DFT results

r2SCAN gives CsMgMnSb2 (space group P42/mmc) a shear modulus of 13 GPa and a Young's modulus E of 32 GPa. r2SCAN predicts that Sr2RhO5 (space group P212121) has a shear modulus of 48 GPa and a Young's modulus E of 123 GPa. r2SCAN predicts that Mn2FeSe3 (space group P4/nmm) has a shear modulus of 29 GPa and a Young's modulus E of 73 GPa. r2SCAN gives LaMo₂Al₂₀ (space group Fd-3m) a shear modulus of 60.7 GPa and a Young's modulus E of 152 GPa. r²SCAN+U gives VWO₄ (space group Cmmm) a shear modulus of 92.1 GPa and a Young's modulus E of 245 GPa. r²SCAN+rVV10 gives Sc₂Zr₃O₄N₂I₄ (space group P-3m1) a shear modulus of 27 GPa and a Young's modulus E of 70 GPa. r2SCAN gives Ti₂TcO₆ (space group P-31m) a shear modulus of 131 GPa and a Young's modulus E of 333 GPa. r2SCAN gives Pt₃Ge₂ (space group Cmcm) a shear modulus of 54 GPa and a Young's modulus E of 149 GPa. r²SCAN+rVV10 predicts that ZrF₂ (zirconium difluoride) (space group P6₃/mmc) has a shear modulus of 45 GPa and a Young's modulus E of 108 GPa. r2SCAN gives TbMoFe₁₁ (space group Imm2) a shear modulus of 77 GPa and a Young's modulus E of 197 GPa. r2SCAN predicts that Zr₂CrMn₂Pd₁₃ (space group P-62m) has a shear modulus of 55 GPa and a Young's modulus E of 149 GPa. r²SCAN+U+rVV10 gives Cr₂Ru₂O₁₁ (space group R-3c) a shear modulus of 33 GPa and a Young's modulus E of 76 GPa.